Calculated properties

[r²SCAN+rVV10] C2H3F2NO [P21/c]: electric field gradient (EFG) Vzz at oxygen nuclei = -13.6 ×10²¹ V/m², O quadrupolar asymmetry parameter ηQ = 0.51, magnitude of the O quadrupole coupling constant = 8.41 MHz, maximum oxygen nuclear quadrupole resonance (NQR) frequency = 2.41 MHz, electric field gradient (EFG) Vzz at nitrogen nuclei = -5.67 ×10²¹ V/m², N quadrupolar asymmetry parameter ηQ = 0.34